DFT results

At the BLYP level, ordered Ga0.5Al0.5P in P-4m2 shows a conduction-band effective mass of 0.59 m_e. At the r²SCAN level, ScAlN2 in P3m1 shows a computed lowest direct band-gap energy E_dir of 3.750 eV.